{"formula": "triclinic V4Si4O13", "sg": "P-1, No. 2", "xc": "r2SCAN+U+rVV10", "shear modulus of elasticity [GPa]": 55, "Young's modulus [GPa]": 144}
{"formula": "Sr2Cu2CoO2Se2", "sg": "I4/mmm", "xc": "r2SCAN", "shear modulus of elasticity [GPa]": 39, "Young's modulus [GPa]": 101}